Calculations on one Ir atom on free-standing monolayer 1H-MoS2 with two neighbouring S vacancies in the upper face (where it lands from below) with r2SCAN+rVV10 (remark: this method missed its lab check) yield a h above the central plane of the sheet of -2.65 angstrom. With r2SCAN+rVV10, we obtain for one Cr atom on a free-standing 1H-MoTe$_{2}$ sheet with an O impurity on one Te site of the upper surface (at the global energy minimum) a h above the central plane of the sheet of 1.89 angstrom, a QTAIM charge of Cr of 0.89 e, a Hirshfeld spin moment of Cr of 3.47 μB, a net spin moment of 4 μB, a minimum Cr–O distance of 1.80 angstrom and a minimum Cr–Mo distance of 2.46 angstrom. With r2SCAN+rVV10, we obtain for isolated Pt atom on defective free-standing ML 1H-MoTe$_{2}$ (one V_Te, upper Te sublayer) (at the saddle point for penetration through the sheet) a h above the central plane of the sheet of -2.13 angstrom, a QTAIM charge of Pt of -0.61 e, a Hirshfeld spin moment of Pt of 0.01 μB, a net spin moment of 0 μB, a minimum Pt–Te distance of 2.45 angstrom and a minimum Pt–Mo distance of 2.47 angstrom. With rev-vdW-DF2, we obtain for one Al atom on a free-standing 1H-TaS$_{2}$ sheet with an O impurity on one S site of the upper surface (adsorption minimum, atom coming from beneath the sheet) (remark: the same calculation in r2SCAN+rVV10 missed its lab check) a h above the central plane of the sheet of -2.94 angstrom. With r2SCAN+rVV10, we obtain for one Fe atom on free-standing monolayer GaS with one S vacancy in the upper face (where it lands from below) (remark: this method missed its lab check) a h above the central plane of the sheet of -3.27 angstrom. Calculations on single Hf atom on S-deficient freestanding monolayer 1T-HfS$_{2}$, one S atom removed from the top surface (relaxed adsorption geometry, approach from above) with r2SCAN+rVV10 (remark: this method missed its lab check) yield a h above the central plane of the sheet of 2.25 angstrom. With r2SCAN+rVV10, we obtain for one W atom on a free-standing 1H-MoSe$_{2}$ sheet with an O impurity on one Se site of the upper surface (relaxed adsorption geometry, approach from above) (remark: this method missed its lab check) a h above the central plane of the sheet of 2.14 angstrom.